[DFT (r2SCAN)] c-Zr3N4 (I-43d): density = 7.03 g/cm³, energy above competing phases = 61 meV/atom, cohesive energy = 6.92 eV/atom; vs observed: density = 7.15 g/cm³ (cubic (c-Zr3N4))
[DFT (r2SCAN)] Li₂GaVO₄ (I4̄m2): density = 4.73 g/cm³, cohesive energy = 5.07 eV/atom, states at Fermi level = 0.253 per eV per atom
[DFT (r2SCAN)] Li₂IrO₄ (P2/c): density = 6.18 g/cm³, energy above competing phases = 47 meV/atom, cohesive energy = 4.45 eV/atom
[DFT (r2SCAN)] WRe2 (P63/mmc), no spin: density = 19.74 g/cm³, cohesive energy = 7.49 eV/atom, states at Fermi level = 0.85 per eV per atom
[DFT (r2SCAN)] CsClO₄ (cesium perchlorate) (P2₁/m): density = 3.32 g/cm³, energy above competing phases = 18 meV/atom, cohesive energy = 2.97 eV/atom; vs observed: CsClO4 (phase not stated): density = 3.327 g/cm³ (277 K, orthorhombic)
[r2SCAN+U] Cu₂MnCl₄ (I4̄): density = 2.95 g/cm³
[DFT (r2SCAN)] LiRhGe (P4/nmm): density = 6.05 g/cm³, cohesive energy = 4.24 eV/atom, states at Fermi level = 0.20 per eV per atom
[r2SCAN+rVV10] Nd₂GeS (P4/mmm): density = 6.33 g/cm³, states at Fermi level = 0.18 per eV per atom